Q: What does PBEsol+U give for RbKTlFeO4 in I-4, No. 82 (remark: not the ground state)?
A: The volume is 18.0 Å³/atom.

Q: What does DFT-HSE06 give for HfVGe (100) in P4/nmm, No. 129 (t_film = 7.3 Å) (remark: doubtful: it includes the strain energy of another functional's geometry)?
A: The surface energy is 2.66 J/m2.

Task: estimate the DFT-r2SCAN result for Zr6Co4AgAu in I4/mmm, No. 139.
Answer: energy of mixing from Zr3Co2Au and Zr3Co2Ag in the P4/mmm structure 56.12 meV/atom

Task: estimate the rVV10 result for AlCl3 in R-3, No. 148.
Answer: calculated widest gap near the Fermi level 5.083 eV and calculated gap between filled and empty levels 5.083 eV

Task: estimate the optB88-vdW result for a substitutional platinum impurity at the manganese site (Pt_Mn) in Ca2MnSbO6 in P21/m, No. 11 (on 1 of 4 sublattice sites) (remark: not the ground state).
Answer: net spin moment of the cell 13 μB and largest spin moment on one atom 3.874 μB

Q: What does DFT-HSE06 give for Hf3Zr3AuSb2 (10-10) in P-62m, No. 189 (t_film = 13.3 Å)?
A: The density of states within about 0.2 eV of the Fermi level is 0.780 states/eV per atom.

Q: What does DFT-r2SCAN give for a substitutional zinc impurity at the aluminum site (Zn_Al) (next to 2 Co and 6 Ru) in Ru2CoAl3 in Fmmm, No. 69 (on 1 of 12 sublattice sites)?
A: The lattice constant a is 5.858 Å, the lattice constant b is 5.859 Å, the lattice constant c is 17.72 Å, the mean distance from the doped site to its 8 nearest neighbours is 2.558 Å and the change in volume per atom is 0.096 %.

Task: estimate the DFT-r2SCAN result for Fe5Pt4 in I4/mmm (remark: doubtful: it includes the strain energy of another functional's geometry).
Answer: formation energy -0.23 eV/atom